Simulation summary

crystal	symmetry	system	theory	remark	electron affinity [eV]
I1 K1 O3(100) surface	P2$_{1}$/m	8.3 Å thick film	SCAN	-	2.74
Al1 Ga3 N6 Sc2(010) surface	Cmmm	6.4 Å thick film	HSE	-	3.11
F8 Mg1 Sb2	-	neutral fluorine-site vacancy (VF) (site 1 of 3) in a sheet, calculated in a cell of 33 atoms	HSE	doubtful	2.45
Cs4CrTe4	I-42m	(110) surface, 10.6 Å film	GGA-PBEsol	-	2.99
P1 S1 Y1 Zn1	-	substitutional selenium on the sulfur site (SeS) in a sheet, sublattice concentration 1/8	r²SCAN	doubtful	5.07
I4 In1 Li1 O12	-	isolated sheet	PBEsol+U	-	3.77
Cs1 Na1 S2 Zn1	-	(001) thin film, around 8 Å in thickness, indices relative to the ordered structure's axes, outermost S exchanged for Se	GGA-PBEsol	-	2.54
Co1 Ge2 Ru1 Sr1(100) surface	I-4m2	8.2 Å thick film	HSE	-	3.83